We ran RPBE//r²SCAN+rVV10 on the reaction O-GaMe2* → O-Ga(CH2)* + CH4 (hydrogen transfer between ligands; following O-H* + GaMe3 → O-GaMe2* + CH4; the grafted Ga is bonded to one O and one OH of the surface) on α-cristobalite SiO2(101) with 4.9 single silanols per nm² (1.63 nm² cell) (remark: not checked against measurements; a lower path may exist; other bonds change too) and found that its activation energy of the reverse reaction starting from the adsorbed products is 4.06 eV. When a Si dangling bond (backed by two Si and one O) near the interface of SiO2 on Si0.75Ge0.25(001) strained to Si (0.7 Å into the Si0.75Ge0.25 from interface 2, total charge 0, reaction: Si-H + H′2 → Si-H′ + HH′) is calculated with r2SCAN meta-GGA (remark: one path at one site in one model; the products have a lower arrangement; the same calculation in HSE06 missed its lab check), the reverse energy barrier is 1.34 eV and the ΔE_rxn is 0.14 eV. We ran rev-vdW-DF2//r²SCAN+rVV10 on the reaction SiH2CH3* + H* → SiH2* + CH4(g) (elimination from an adsorbed fragment; the group's CH3 leaves with the other site's H) at two bonded surface atoms (Si-SiH2CH3 and Si-H) on otherwise hydrogen-terminated Si(110) surface (1.25 nm² supercell) (remark: not checked against measurements; the path's product lies well above the lowest) and found that its E_a,rev (from adsorbed products) is 0.76 eV. When a Si dangling bond (backed by two O and one Si) near the interface of SiO2 on Si(001) (model 2) (0.9 Å into the amorphous SiO2 from interface 1, total charge 0, reaction: Si-H + H2O → Si-OH + H2) is calculated with HISS (remark: one path at one site in one model; the products have a lower arrangement; not checked against measurements), the reverse energy barrier is 1.59 eV and the ΔE_rxn is 0.10 eV. When a Si dangling bond back-bonded to three C atoms near the SiO₂/4H-SiC(11̄00) interface (0.3 Å into the 4H-SiC from interface 2, total charge 0, reaction: Si• + H2 → Si-H + H) is calculated with r2SCAN meta-GGA (remark: one path at one site in one model; the end was held apart, and is no minimum; a doubtful saddle; no saddle lies above both ends; the same calculation in HSE06 missed its lab check), the reverse energy barrier is 0.00 eV. We ran r²SCAN+rVV10 on a Si_3≡Si• defect near the interface of the HfO₂/SiO₂/Si(001) stack (0.6 Å into the Si from interface 4, the lower (001) face of Si against SiO2, total charge 0, reaction: Si• + H2 → Si-H + H) (remark: one path at one site in one model; the released atom ends up bonded, not free; an end point may not be fully relaxed; more than one step, with one saddle converged; the path dips below its end; the same calculation in HSE06 missed its lab check) and found that its reverse energy barrier is 0.66 eV. When the reaction CH3* + H* → CH4(g) (recombinative desorption) at two neighbouring atoms of a step's edge (Si-CH3 and Ge-H) on otherwise H-covered Si(001)-2×1 with unrebonded SB steps (4.73 nm² cell) is calculated with HSE06-D3(BJ)//r²SCAN+rVV10 (remark: r2SCAN+rVV10 missed its lab check on barriers; a spin crossing wasn't calculated; a state with two lone dangling bonds may have a lower, spin-polarized form; its electronic state is in doubt), the activation energy of the reverse reaction starting from the adsorbed products is 1.19 eV. When an As dangling bond (backed by two Ga and one As) near the interface of Al2O3 on As-terminated GaAs(001) (1.6 Å into the GaAs from interface 2, the lower As-terminated (001) face of GaAs against Al2O3, total charge 0, reaction: As• + H2 → As-H + H) is calculated with RPBE (remark: one path at one site in one model; the bonds that change differ from those named; the released atom ends up bonded, not free; not checked against measurements), the reverse energy barrier is 0.07 eV. When the etch step *La + *OH + HBr(g) → *La-Br + H2O(g) (HBr turning OH into H2O) on hydroxylated hexagonal La2O3(0001), with 10.0 OH per nm² (1.20 nm² surface cell) is calculated with r²SCAN+rVV10 (remark: not checked against measurements; a higher saddle may lie on the way; a lower path may exist; the saddle covers only a later part of the step; the saddle covers only part of the step; the saddle may be that of another motion; the surface has many forms, and lower ones may exist; the surface is metastable, as it has a lower form), the E_a,rev (from the adsorbed products) is 0.16 eV. We ran r²SCAN+rVV10 on a Si₂Ge≡Ge• centre near the SiO₂/relaxed Si₀.₅Ge₀.₅(001) interface (0.9 Å into the Si0.5Ge0.5 from interface 1, total charge 0, reaction: Ge• + HF → Ge-F + H) (remark: one path at one site in one model; the released atom ends up bonded, not free; the products have a lower arrangement; not checked against measurements) and found that its reverse energy barrier is 0.93 eV and its ΔE_rxn is 0.27 eV. When host-network oxygen near the interface of a-InGaZnO₄ covered by a-SiO₂ (6.4 Å into the amorphous InGaZnO4 from interface 1, total charge +1, reaction: O-H → H on another O, sought towards the channel's middle) is calculated with HISS (remark: one path at one site in one model; not checked against measurements), the reverse energy barrier is 0.38 eV. We ran RPBE//r²SCAN+rVV10 on the reaction WCl4* → WCl3* + Cl* (further dissociation; following WCl5 → WCl4* + Cl*; the grafted W is bonded to four Mo of the surface) on bare Mo(110) (1.12 nm² cell) (remark: not checked against measurements; other bonds change too) and found that its barrier for the reverse reaction is 0.63 eV. We ran r²SCAN+rVV10 on the reaction H* + H* → H2(g) (recombinative desorption) at two neighbouring top atoms (C-H and C-H) on H-covered (0001̄) surface of 4H-SiC (0.98 nm² surface cell) (remark: this method missed its lab check on barriers; a spin crossing wasn't calculated; its electronic state is in doubt) and found that its activation energy of the reverse reaction starting from the adsorbed products is 0.43 eV. We ran HSE06 hybrid DFT on an As dangling bond with one As, one Ga and one In back-bond near the Al₂O₃/As-terminated In₀.₅Ga₀.₅As(001) interface (1.4 Å into the In0.5Ga0.5As from interface 2, the lower As-terminated (001) face of In0.5Ga0.5As against Al2O3, total charge 0, reaction: As• + NH3 → As-NH2 + H) (remark: one path at one site in one model; the bonds that change differ from those named; the released atom ends up bonded, not free; the products have a lower arrangement; not checked against measurements) and found that its reverse energy barrier is 0.48 eV and its ΔE_rxn is 0.48 eV. We ran r²SCAN+rVV10 on a dangling bond of Ge3≡Ge• type near the Ge(001)/GeO₂ interface (0.9 Å into the Ge from interface 1, total charge 0, reaction: Ge• + HF → Ge-F + H) (remark: one path at one site in one model; a route with other bond changes is lower; may include a change elsewhere in the stack; the end is hardly a minimum; not checked against measurements) and found that its reverse energy barrier is 0.01 eV. When a dangling bond of Si3≡Si• type near the Si(001)/HfO₂ interface (0.7 Å into the Si from interface 2, the lower (001) face of Si against HfO2, total charge 0, reaction: Si• + H2O → Si-OH + H) is calculated with r²SCAN+rVV10 (remark: one path at one site in one model; the released atom ends up bonded, not free; an end point may not be fully relaxed; more than one step, with one saddle converged; the path dips below its end; not checked against measurements), the reverse energy barrier is 0.71 eV.